Simulation summary

CCuNSe [R3m, No. 160] / DD-r2SCANH / theoretical lowest direct band-gap energy E_dir 3.914 eV